First-principles data

compound & symmetry & case & functional & result \\
\hline
olivine-type ZnNa$_2$Cl$_4$ & - & at T = 300 K & r²SCAN & κ$_{ph}$ ∥ a 0.75 W/(m·K); κ$_{ph}$ ∥ b 0.99 W/(m·K); κ$_L$ along c 1.3 W/(m·K) \\
CdO & I4/mcm & at 300 K & r²SCAN & κ$_{lat}$ 8.1 W/(m·K); isotopically pure κ$_{ph}$ 8.2 W/(m·K); polycrystalline lattice thermal conductivity (100 nm grain size) 4.4 W/(m·K); lattice thermal diffusivity α$_L$ 3.8 mm²/s; C$_V$/V 2.11 MJ/(m³ K); heat-capacity-weighted anharmonic linewidth (% of frequency) 4.3 \\
CuAu-ordered AlCuS$_2$ & - & at T = 600 K & r²SCAN & κ$_{ph}$ ∥ a 5.2 W/(m·K); κ$_{ph}$ ∥ b 5.2 W/(m·K); κ$_L$ along c 3.6 W/(m·K) \\
FeNi$_3$BaO$_8$ & C2/m, #12 & at T = 600 K & r2SCAN+U & κ$_{lat}$ 6.4 W/(m·K); isotopically pure κ$_{ph}$ 6.4 W/(m·K); polycrystalline lattice thermal conductivity (100 nm grain size) 5.3 W/(m·K); lattice thermal diffusivity α$_L$ 2.3 mm²/s; C$_V$/V 2.74 MJ/(m³ K); heat-capacity-weighted anharmonic linewidth (% of frequency) 2.1 \\
CaSi$_2$O$_5$ & P$\bar{1}$, #2 & at T = 600 K & r²SCAN & κ$_{ph}$ ∥ a 2.9 W/(m·K); κ$_{ph}$ ∥ b 4.9 W/(m·K); κ$_L$ along c 3.9 W/(m·K) \\
TiBa$_2$Se$_4$ & P2$_1$/m, #11 & at T = 300 K & r2SCAN+rVV10 & κ$_{lat}$ 0.83 W/(m·K); isotopically pure κ$_{ph}$ 0.84 W/(m·K); polycrystalline lattice thermal conductivity (100 nm grain size) 0.69 W/(m·K); lattice thermal diffusivity α$_L$ 0.65 mm²/s; C$_V$/V 1.27 MJ/(m³ K); heat-capacity-weighted anharmonic linewidth (% of frequency) 3.0 \\
TlP5 & Pmc21 & at 300 K & r²SCAN & κ$_{lat}$ 0.85 W/(m·K); isotopically pure κ$_{ph}$ 0.85 W/(m·K); polycrystalline lattice thermal conductivity (100 nm grain size) 0.80 W/(m·K); lattice thermal diffusivity α$_L$ 0.56 mm²/s; C$_V$/V 1.51 MJ/(m³ K); heat-capacity-weighted anharmonic linewidth (% of frequency) 4.6 \\
Li2Cu3(SeO3)2(SeO4)2 & C2/c & at 600 K & r²SCAN & κ$_{lat}$ 1.2 W/(m·K); isotopically pure κ$_{ph}$ 1.2 W/(m·K); polycrystalline lattice thermal conductivity (100 nm grain size) 1.1 W/(m·K); lattice thermal diffusivity α$_L$ 0.40 mm²/s; C$_V$/V 2.96 MJ/(m³ K); heat-capacity-weighted anharmonic linewidth (% of frequency) 6.0 \\